MoSi3C4 [#156], under +6.75% shear between [11-20] and [1-100] | PET-OMat-S (machine-learned potential) | strain-induced change in total energy 20.28 meV per atom | tangential stress 8.818 GPa
NbMnCoAl [F-43m], -1.5% biaxial strain in the (001) plane, other dimensions held | LDA | strain-induced change in total energy 9.978 meV per atom | average in-plane normal stress (+ tensile, − compressive) -8.755 GPa
Na4Ag4SeSTe2 [#107], +3.6% biaxial strain parallel to (001) | PBEsol | strain-induced change in total energy 8.443 meV per atom | average in-plane normal stress (+ tensile, − compressive) 1.617 GPa
AlGa3O6 [#146], +2% (0001) biaxial strain, out-of-plane dimension fixed | PBE (remark: doubtful) | strain-induced change in total energy 12.34 meV per atom
Ag6BiSbSe6 [#146], under +4.5% shear between [11-20] and [1-100] | SevenNet-0 (machine-learned potential) | strain-induced change in total energy 0.263 meV per atom | tangential stress 0.030 GPa
Sn2SSe3 [#156], +2% (0001) biaxial strain, out-of-plane dimension fixed | PET-OMat-S+D3(BJ) (machine-learned potential) | strain-induced change in total energy 8.304 meV per atom | average in-plane normal stress (+ tensile, − compressive) 2.538 GPa
Ga6AlSb7 [R3m], +2.4% uniaxial strain along [0001] | PBE | strain-induced change in total energy 4.434 meV per atom | uniaxial stress (tension positive) 2.026 GPa
Ba2SrTi3O9 [Cmmm], -0.8% uniaxial strain along [100] | r2SCAN | strain-induced change in total energy 0.846 meV per atom | uniaxial stress (tension positive) -2.441 GPa
Sn3PbSe2Te2 [#139], -1.5% biaxial strain parallel to (001) | optB88-vdW | strain-induced change in total energy 5.842 meV per atom | average in-plane normal stress (+ tensile, − compressive) -2.070 GPa
LiNbO3-type LiTaO3, uniaxial strain ∥ [0001]: -0.8% | r2SCAN+SOC | strain-induced change in total energy 0.500 meV per atom | uniaxial stress (tension positive) -1.893 GPa
MgZn2O3 [Cm], +2.4% uniaxial strain along [100], other dimensions held | rigid-ion Morse (force field) | strain-induced change in total energy 3.614 meV per atom | uniaxial stress (tension positive) 4.055 GPa
TiSiO4 [#65], uniaxial strain ∥ [100]: +1.6% | PBE | strain-induced change in total energy 2.704 meV per atom | uniaxial stress (tension positive) 6.091 GPa
2H-WSe2, +3.6% biaxial strain parallel to (0001) | optB88-vdW | strain-induced change in total energy 34.44 meV per atom | average in-plane normal stress (+ tensile, − compressive) 6.822 GPa
Hg4S3Te [#121], +1.2% biaxial strain parallel to (001) | PBE | strain-induced change in total energy 0.963 meV per atom | average in-plane normal stress (+ tensile, − compressive) 0.415 GPa
Pb5SSe4 [I4/mmm], -2.25% biaxial strain in the (110) plane, other dimensions held | PBEsol | strain-induced change in total energy 14.82 meV per atom | average in-plane normal stress (+ tensile, − compressive) -3.924 GPa
Ba2TiSnO6 [#123], +3% biaxial strain parallel to (001) | r2SCAN | strain-induced change in total energy 21.98 meV per atom | average in-plane normal stress (+ tensile, − compressive) 8.566 GPa
wurtzite GaN [P63mc], +2.4% uniaxial strain along [1-100] | PET-OMAD-S (machine-learned potential) | strain-induced change in total energy 5.376 meV per atom | uniaxial stress (tension positive) 6.384 GPa
MnVN2 [#166], uniaxial strain ∥ [11-20]: -1% | MACE-MPA-0 (machine-learned potential) | strain-induced change in total energy 0.439 meV per atom | uniaxial stress (tension positive) -1.714 GPa
rocksalt ZrN [#225], uniaxial strain ∥ [110]: -0.8% | SevenNet-l3i5 (machine-learned potential) | strain-induced change in total energy 0.697 meV per atom | uniaxial stress (tension positive) -2.282 GPa
PtPdNi2 [#12], uniaxial strain ∥ [100]: -2% | EAM (force field) | strain-induced change in total energy 3.330 meV per atom | uniaxial stress (tension positive) -4.203 GPa
Zn6SeS2Te3 [#157], +1.6% biaxial strain parallel to (0001) | PBEsol+D3 | strain-induced change in total energy 4.182 meV per atom | average in-plane normal stress (+ tensile, − compressive) 1.687 GPa
PbS2 [I4/mcm], +1% biaxial strain in the (100) plane | SevenNet-l3i5 (machine-learned potential) | strain-induced change in total energy 0.750 meV per atom | average in-plane normal stress (+ tensile, − compressive) 0.485 GPa
CdCl2 [#166], uniaxial strain ∥ [1-100]: -0.75% | PET-OMat-S+D3(BJ) (machine-learned potential) | strain-induced change in total energy 0.193 meV per atom | uniaxial stress (tension positive) -0.326 GPa
TiN, +1.5% strain along [110], no Poisson relaxation | PET-OMAD-S (machine-learned potential) | strain-induced change in total energy 3.150 meV per atom | uniaxial stress (tension positive) 7.186 GPa